## SrCu2SiSe2Te2 (C2, no. 5)
r²SCAN+rVV10 results
directionally averaged hole effective mass (harmonic mean): 1.154 m_e

## NaKSe (R-3m)
mTASK results
remark: doubtful
directionally averaged hole effective mass (harmonic mean): 3.474 m_e

## K4Rb2Au4BrCl (I-4m2, no. 119)
PBEsol+D3(BJ) results
directionally averaged hole effective mass (harmonic mean): 0.266 m_e

## In5P4As (R3m, no. 160)
TASK results
directionally averaged hole effective mass (harmonic mean): 0.211 m_e